First-principles data

1. Ca2(CO3)F2 (space group Pbcn): r2SCAN magnetization M 0.0 μB per atom
2. intermetallic Zr₂CdZnAl₄ (space group P4/mmm): r2SCAN magnetization M 0.0 μB per atom
3. intermetallic ThOsBe (space group Imma): r2SCAN+rVV10 magnetization M 0.0 μB per atom
4. lanthanum palladium beryllium carbide LaPd₂Be₂C (space group I4/mmm): r2SCAN magnetization M 0.0 μB per atom
5. MgPb2As2 (space group P-3m1): r2SCAN+rVV10 magnetization M 0.0 μB per atom
6. B₂LiO₆Ta (space group R3̄): HSE06 magnetization M 0.0 μB per atom
7. silver copper niobium selenide AgCu₂NbSe₄ (space group P4̄2m): r2SCAN magnetization M 0.0 μB per atom
8. tetragonal LaO₄V: r2SCAN magnetization M 0.0 μB per atom